Calculated properties

r2SCAN+rVV10 predicts that m-phase HfO2 (P21/c) containing scandium at 6.25% and phosphorus at 6.25% of all cations (no applied stress, one SQS realization with cell contents Hf28Sc2P2O64) has a mean Born effective charge of Sc of 3.93 e, a mean Born effective charge of Hf of 5.10 e, a mean Born effective charge of P of 4.07 e and a mean Born effective charge of O of -2.48 e.